| Compound | Space group | System | Theory | Remark | Result | measured |
|---|---|---|---|---|---|---|
| GaTa2C MAX phase | - | Lu substituting for Ta, 1 in every 16 substituted | PET-OMat-S (machine-learned potential) | - | substitution energy -0.08 eV | - |
| Ni4Pd | I4/m | - | PBEsol | without LO-TO splitting | highest zone-center phonon frequency 264 cm-1 | - |
| Pb3S2I2 | C2/m | (001) surface plane, t_film = 16.2 Å | r2SCAN | - | ionization energy 5.71 eV | - |
| Zn2Rh4MgGe | P4/mmm | Ga substituting for Zn (site 2 of 2), 1 in every 8 substituted | r2SCAN | - | density of states within about 0.4 eV of the Fermi level 0.279 states/eV per atom | - |
| AgScSe2 | P-3m1 | - | PBEsol | - | volume 20.8 Å³/atom | - |
| Zr2TiIr2In3 | Amm2 | (010) surface, 6.4 Å film | HSE06 | - | calculated band gap 0.00 eV | - |
| AlBa2Te4 | P21/m | neutral Te vacancy (site 2 of 3), 28-atom supercell, referenced to the pure elements | MACE-MPA-0 (machine-learned potential) | doubtful: the cells may differ in a second way, such as a distortion that only some of them made, so their differences needn't come from the stated change | formation energy 2.08 eV | - |
| Au3Zr | Pmmn | (100) surface plane, t_film = 9.6 Å | r2SCAN | - | mean distance to the nearest neighbour 2.824 Å; distance between the film's outermost nuclei 7.414 Å; shortest distance between two atoms 2.789 Å | - |
| Pt3CaB | Pm | neutral Ca vacancy, 30-atom supercell, referenced to the pure elements | PET-MAD-S 1.6 (machine-learned potential) | - | formation energy 3.04 eV | - |
| silicon | C2/m | - | r2SCAN+rVV10 | - | calculated band gap 0.78 eV | Si (diamond, Fd-3m): band gap = 1.14 eV (298 K) |
| Sb2Si2O7 | C2/m | - | PBEsol | doubtful: it relaxed to a cell whose proportions differ from the given one's by over 8% | formation energy -2.12 eV/atom | - |
| Al3NiHf2 | P63/mmc | Mo substituting for Hf, 1 in every 12 substituted | optB88-vdW | doubtful: it includes the strain energy of another functional's geometry | substitution energy 0.40 eV | - |